* O1-NiO2 (P-3m1), Te substituting for Ni, 1 in 9: PBEsol+SOC (remark: doubtful: the moment doesn't fit the electron count, so bands are partly filled on this k-mesh) total spin moment per cell 0.821 μ_B, maximum local spin moment 0.086 μ_B, largest single-atom μ$_{orb}$ (magnitude) 0.005 μ_B